First-principles data

| compound | symmetry | case | functional | remark | result |
|---|---|---|---|---|---|
| Si dangling bond (backed by two Si and one O) with added F near the interface of HfO2/nitrided SiO2 on Si(001) | - | interface 1 (SiO2 on the upper Si(001) face), 0.4 Å into the Si | hybrid DFT (HSE06) | one site in one model; the site was built around H, so may be tight; a lower structure may be missing; not checked against measurements | reaction energy ΔE for passivation with a reservoir of F2 molecules (Fermi level in the middle of the silicon band gap, negative when exothermic) -5.33 eV; energy of the passivation reaction consuming HF and liberating 1/2 H2, for a Fermi level in the middle of the Si gap (negative values exothermic) -2.43 eV |
| freestanding (011)-oriented Hf0.5Zr0.5O2 thin film 5 cation layers thick, cut from the ferroelectric orthorhombic Pca2_1 phase | - | polarization along the c axis, alternating Hf/Zr layers, bare surfaces | r2SCAN+rVV10 | not checked against measurements; it may have no barrier to the lower form; only metastable | vacuum level difference between the polar faces (positive minus negative) -1.42 eV |
| the reaction CH3CH(CH3)OH* → CH3C(CH3)OH* + H* on Ru(0001) precovered with 1.9 (EtCp) per nm² | - | 1.59 nm² cell | harmonic transition-state theory on optB88-vdW//rev-vdW-DF2 | the same calculation in rev-vdW-DF2 missed its lab check on clean surfaces' barriers; may be too fast, as any rise to the separated fragments isn't counted | log10 of the forward rate constant in s⁻¹ at 200 °C 1.3; log10 of the forward rate constant in s⁻¹ at 300 °C 3.2; log10 of the forward rate constant in s⁻¹ at 400 °C 4.5 |
| TaN/o-Hf0.5Zr0.5O2/TaN stack in short circuit ((001)-oriented Pca2_1 film, Ta-terminated (111) electrodes) | - | abrupt monodomain MFM stack, ordered alloy of 6 cation layers, rs-TaN strained to the ferroelectric's lattice, P with respect to cubic fluorite | PBEsol on r2SCAN+rVV10 geometries | not checked against measurements; the film is so thin that its interfaces distort its middle; an electrode reconstructed | through-thickness electric field in the film (positive along P, negative against it) 4.2 MV/cm |
| α-Ga2O3 | R-3c, #167 | P-for-O substitution, charge state -1, free-carrier scattering neglected, defect concentration 1 × 10²⁰ cm⁻³, directionally averaged | HSE06 (partly with r2SCAN force constants) + T-matrix and Boltzmann transport | the same calculation in r2SCAN missed its lab check on dopants that give free carriers | κ_lat at 300 K with the defects modeled as pure mass disorder 14.7 W m⁻¹ K⁻¹ |
| charge-compensated Be-doped tetragonal HfO2 (P42/nmc) with Be on 6.25% of cation sites and vacancies on 3.12% of O sites | - | stress-free, Hf30Be2O62 SQS supercell, one configuration | r2SCAN+rVV10 | this method missed its lab check; the tetragonal cell is distorted, and is tetragonal only on average | tr(ε^S)/3 (static, relative) 31.1; lowest principal static dielectric constant at constant strain 20.9; intermediate principal value of the clamped static dielectric tensor 28.9; largest principal static ε_r at constant strain 43.4 |
| gas-phase reaction PF3 + NH3 → PF2(NH2) + HF | - | - | ωB97M(2)//PBE0-D3(BJ) | not checked against measurements; the barrier from the reactants' complex may be much higher | H_TS − ΣH(separated reactants) at 298 K, one step 113.7 kJ/mol |
| amorphous indium gallium zinc oxide with an atomic ratio of In:Ga:Zn = 10:1:1 | - | Ga atom (bonded to 4 O and 1 H; to 5 O without the defect; 1.75 Å from the defect) at an O vacancy holding two H (charge 0; as two H on metals; the missing O was bonded to 2 In, 1 Ga and 1 Zn; nearest metals Ga at 2.2 Å, Zn at 2.2 Å, In at 2.2 Å, In at 2.3 Å and In at 3.6 Å) | DFT (r2SCAN) | not checked against measurements; a learned potential made the glass; with the core hole its sign may differ | initial-state ΔBE(Ga 1s) vs. the Ga mean in the defect-free film -0.07 eV; initial-state Ga 1s core-level shift (CLS) from the same atom's binding energy in the pristine structure 0.04 eV |
| gaseous LaCp2(NiPr2) | - | - | PBE0-D3(BJ) | - | shortest La-C distance, centre to ligand 2.820 Å; longest lanthanum-carbon distance from centre to ligand 2.843 Å; d_La-N (central atom-ligand bond) 2.293 Å; IAO atomic charge at the La center 1.12 e; central-atom La charge from Bader charge analysis 1.94 e |
| amorphous form of InGaZnO4 | - | Zn atom (bonded to 4 O; 3.91 Å from the defect) at an O vacancy holding one H (charge +1; as H on metal; the missing O was bonded to 1 In, 1 Ga and 1 Zn; nearest metals In at 1.9 Å, Ga at 2.3 Å, Zn at 2.4 Å, In at 2.8 Å and In at 3.4 Å) | HSE06 on r2SCAN geometries | such values missed their lab check; a learned potential made the glass | ⁶⁷Zn quadrupole coupling constant (C_Q) -15.2 MHz |
| excess hydrogen atom in a-Ta2N | - | zero-point energy omitted, average of the model structures | RPBE on rescaled r2SCAN geometries | not checked against measurements; for H in metallic glasses such barriers are mostly above the measured ones; a learned potential made the glass | overall activation barrier per atom for permeation from H2 in the gas phase 0.41 eV; activation energy for diffusion Q_d 0.81 eV |
| F-43m GaAs containing 3.4×10²⁰ cm⁻³ of Se_As defects (1.56% of As sites) | - | periodic charge-neutral doping, pristine r2SCAN lattice constants, SOC not included | LAK on r2SCAN geometries | not checked against measurements | rms electron–impurity matrix element times supercell volume at momentum transfer 0.96 Å⁻¹, 0.43 eV from the band edge 110 eV Å³ |
| reaction SiH3SiH2SiH2* → SiH3SiH2* + SiH2* on Si/Ti-terminated C54-TiSi2(131) (axes a < b < c) | - | - | harmonic transition-state theory on RPBE//rev-vdW-DF2 | an adsorbate has partly split; the barrier may be too low, as DFT didn't follow the whole path | log10 of the backward rate constant in site⁻¹ s⁻¹ at 300 °C and unit coverages 1.1 |
| gaseous RhMe3 | - | name: trimethylrhodium | ωB97M-V without VV10//ωB97X-D3(BJ) | - | dipole moment 1.29 D |
| amorphous indium gallium zinc oxide with an atomic ratio of In:Ga:Zn = 1:1:4 | - | O atom (bonded to 4 Zn; 2.82 Å from the defect) at an O vacancy (charge 0; the missing O was bonded to 1 In, 1 Ga and 2 Zn; nearest metals Ga at 1.6 Å, Zn at 1.7 Å, In at 2.4 Å, Zn at 2.6 Å and Zn at 3.3 Å) | LAK on r2SCAN geometries | such values missed their lab check; a learned potential made the glass | oxygen-17 quadrupolar coupling C_Q -2.60 MHz |
| wurtzite ZnO alloyed with Mg at 50% of the cation sites | - | (0001) film, +3% biaxial strain, one Zn24Mg24O48 SQS | DFT (PBEsol) | not checked against measurements | k_t² 42.8 % |